Compound & Space group & System & Method & Remark & Defect formation energy [eV] \\
\hline
Mg-Zr-Ga compound MgZrGa$_{2}$ & P4/mmm, no. 123 & neutral Zr on the Mg site ($\mathrm{Zr_{Mg}}$), 32-atom cell, μ$_{i}$ = μ$_{i}$(pure element) & MACE-MPA-0 (machine-learned potential) & - & 0.10 \\
barium bismuth iodide (Ba$_{4}$BiI$_{5}$) & Immm, no. 71 & neutral I vacancy ($\mathrm{V_{I}}$) (4-fold site), 30-atom cell, μ$_{i}$ = μ$_{i}$(pure element) & SevenNet-0+D3(BJ) (machine-learned potential) & - & 3.23 \\
Ti-Cu-Al compound Ti$_{2}$CuAl$_{3}$ & R$\bar{3}$m, no. 166 & neutral Ti on the Cu site ($\mathrm{Ti_{Cu}}$), 48-atom cell, μ$_{i}$ = μ$_{i}$(pure element) & PBEsol & - & 1.20 \\
Zn$_{2}$HgSeTe$_{2}$ & P3m1, no. 156 & neutral Cu in an interstitial position ($\mathrm{Cu_{i}}$), 36-atom cell, μ$_{i}$ = μ$_{i}$(pure element) & r2SCAN & doubtful & 1.54 \\